Ni at the symmetric Σ9 (221)[11̄0] tilt GB in Rh (fcc), boundary loaded with 1.15 solute atoms per nm² by DFT (r2SCAN) (remark: this method missed its lab check) → segregation energy from its most stable site in bulk Rh (negative if bound) (most stable site) -0.10 eV
zirconium diffusion along the coincidence-site-lattice interface between rhodium (111) and titanium-terminated TiN(111), commensurate 16:13 interface supercell, rotated 13.9°, TiN strained -0.4%/-0.4% by DFT (PBEsol) (remark: the same calculation in r2SCAN missed its lab check; an idealized interface; metastable, as the host can rebuild around the defect) → segregation energy from its most stable site in bulk Rh (negative if bound) -0.02 eV